Computed values

crystal	symmetry	system	functional	remark	result
FeSi-type ruthenium monosilicide	-	+2.4% axial strain in the [110] direction	r²SCAN	-	E(ε) − E(0) 6.805 meV atom⁻¹; longitudinal stress in uniaxial tension (+) or compression (−) 6.912 GPa
Pb7SSe5Te	R3m	-1.5% uniaxial strain along [0001]	GFN1-xTB (tight binding)	-	E(ε) − E(0) 0.534 meV atom⁻¹; longitudinal stress in uniaxial tension (+) or compression (−) -0.423 GPa
Sn3Si2	R3m	+1.6% uniaxial strain along [11-20], other dimensions held	PET-OMAD-S (machine-learned potential)	-	E(ε) − E(0) 1.962 meV atom⁻¹; longitudinal stress in uniaxial tension (+) or compression (−) 1.362 GPa
Pt9AuSn2	P4/mmm	under biaxial strain of +2% in the (001) plane	r²SCAN	doubtful	E(ε) − E(0) 6.514 meV atom⁻¹
WV3O8	P2/m	+3.6% shear strain between [010] and [001]	PET-OMat-S (machine-learned potential)	doubtful: it relaxed to a cell whose proportions differ from the given one's by over 8%	E(ε) − E(0) 4.484 meV atom⁻¹; σ_shear 3.668 GPa
Cu2ZnGeTe4	I-4	uniaxial strain ∥ [001]: +1.5%, transverse dimensions constant	PBEsol+D3(BJ)+U	-	E(ε) − E(0) 1.361 meV atom⁻¹; longitudinal stress in uniaxial tension (+) or compression (−) 1.187 GPa
MnFeGe	Pmmn	+2.4% biaxial (001) strain at constant perpendicular cell length	GGA-PBEsol	-	E(ε) − E(0) 14.61 meV atom⁻¹; direction-averaged in-plane stress σip (positive for tension) 7.534 GPa
Pb3SSe2	P-3m1	+1.5% biaxial strain in the (0001) plane	PET-MAD-S 1.6 (machine-learned potential)	-	E(ε) − E(0) 2.397 meV atom⁻¹; direction-averaged in-plane stress σip (positive for tension) 0.896 GPa
ordered Ta1.5Nb0.5O5	P1	uniaxial strain ∥ [100]: +3%, transverse dimensions constant	GGA-PBEsol	-	E(ε) − E(0) 6.419 meV atom⁻¹; longitudinal stress in uniaxial tension (+) or compression (−) 6.104 GPa
Co7Ag	P-6m2	uniaxial strain ∥ [11-20]: +2.4%, transverse dimensions constant	GGA-PBEsol	doubtful	E(ε) − E(0) 5.634 meV atom⁻¹
CuAg7	Fm-3m	-1% biaxial strain in the (100) plane	MACE-MPA-0 (machine-learned potential)	-	E(ε) − E(0) 1.512 meV atom⁻¹; direction-averaged in-plane stress σip (positive for tension) -1.394 GPa
C2H6N10O2	P-1	+2% biaxial (001) strain at constant perpendicular cell length	r2SCAN+D3(BJ)	-	E(ε) − E(0) 1.342 meV atom⁻¹; direction-averaged in-plane stress σip (positive for tension) 1.128 GPa